Calculated properties

atomic H adsorbed on α-cristobalite SiO2(101) with 4.9 Si-CH3 per nm², coverage 0.61 per nm², reacted: CH4 (with CH3 from the surface, unbound) | ωB97M-V//r2SCAN+rVV10 (remark: not checked against measurements; other products may be lower) | reactive adsorption energy from the gas (negative if exothermic): -0.48 eV
N2O adsorbed on Si(100)-(2×1), with one NH2 and one H on each dimer, and every NH2 on the same side of the row, coverage 0.85 per nm², reacted: split into N2 (unbound) and O (on Si), 1 N-O bond opened | RPBE-D3//r2SCAN+rVV10 (remark: not checked against measurements; other products may be lower) | reactive adsorption energy from the gas (negative if exothermic): -4.40 eV